| Compound | Space group | Case | Method | Result |
|---|---|---|---|---|
| Co6Pd | C2/m | -3% biaxial strain in the (100) plane | GGA-PBEsol | longest distance from Pd to its first shell of neighbours 2.530 Å; strain normal to the (100) plane 3.349 % |
| NiFe2Cr2O8 | #64 | - | PBE+U | formation energy -1.69 eV/atom |